Simulation summary

Cd$_3$PbSeTe$_3$ (P3m1), fixed Cd$_3$HgSeTe$_3$ cell / GW (G₀W₀@HSE06) / theoretical E$_{gap}$: 1.47 eV
manganese boride (MnB$_4$) (Immm), ++− spin pattern / HSE12s / electronic density of states near the Fermi level (within about 0.4 eV): 0.052 states/eV per atom / spin polarization P close to the Fermi level: 9.72 % / maximum local spin moment: 1.460 μB
CH$_7$P$_7$O$_4$ (Pc), (100) in-plane biaxial strain of +1% / r2SCAN+D3(BJ)-ATM / directionally averaged hole effective mass (harmonic mean): 1.554 m_0
InGaS2 (P3m1), on the lattice of InGaSe2 / rev-vdW-DF2 / directionally averaged hole effective mass (harmonic mean): 0.476 m_0 / shear modulus (VRH average): 10.54 GPa / modulus of elasticity (Hill average): 23.95 GPa / second-order elastic constant C$_{11}$: 57.03 GPa / second-order elastic constant C$_{12}$: 10.81 GPa
Mg2IrZnO6 (R3, rhombohedral) / PBEsol / formation energy per atom: -1.66 eV atom⁻¹
intermetallic Mn$_2$PbAl (P4/mmm) / PBEsol+DMFT / long-time d-shell moment in the paramagnet (maximum over sites): 3.086 μB / instantaneous d-shell moment (maximum over sites): 3.322 μB
tin telluride (Sn$_3$Te$_4$) (C2/m) / PBEsol / incompressibility: 40 GPa
In$_2$SeS (P$\bar{6}$m2), (0001) in-plane biaxial strain of +2%, no out-of-plane cell relaxation / r2SCAN+D3(BJ) / directionally averaged hole effective mass (harmonic mean): 0.247 m_0 / E$_{strain}$: 6.600 meV atom⁻¹ / average of the two in-plane principal stresses (tension taken as positive): 1.847 GPa